W₂Mo₂SeTe₇ (No. 156) was studied in HSE06@PBE, where its calculated electronic band gap equals 0.93 eV. A two-dimensional crystal of Sc₂In₂SeS₃Te₂ was studied in LDA, where its calculated electronic band gap equals 0.20 eV. B₂AsSb (No. 156) ((0001)-plane biaxial strain: -2.4%) was studied in r2SCAN+rVV10, where its calculated electronic band gap equals 0.60 eV. Within PBE0@PBE, GeBiSb3Te7 (P3m1) (remark: doubtful: the step to a band edge, which was taken from another method's bands, may not hold here) is found to have a calculated electronic band gap of 0.77 eV. ScGaTe2H2 (Pmm2) was studied in PBEsol, where its calculated electronic band gap equals 0.00 eV. La₂ScAlO₆ (No. 123) (under 4 GPa) was studied in r2SCAN, where its calculated electronic band gap equals 3.41 eV. lead zirconate titanate 50/50 (No. 25) ((010)-plane biaxial strain: -1%) was studied in r2SCAN, where its calculated electronic band gap equals 2.70 eV. Within PBEsol, In₃Cu₅O₄ (No. 12) (under 10 GPa) is found to have a calculated electronic band gap of 0.00 eV.